Calculated properties

thermal ALD of Ni on Ni(111) from Ni(Me-amd)2, then O2, doses: 10 Pa for 2 s then 100 Pa for 10 s, with 5 s purges, Me-amd: N,N'-dimethylacetamidinate
functional: a mean-field microkinetic model on optB88-vdW//rev-vdW-DF2 (worse than guessing on published processes)
remark: this model missed its lab check; the growth of metal is probably false, as such processes give oxides; the model has no sink for the precursor's carbon, so any that stays limits growth; no sign that the precursor is stable; saturation is unsure, as dense layers rebuild the surface
highest temperature of the ALD window (scanned from 50 to 400 °C): 400 °C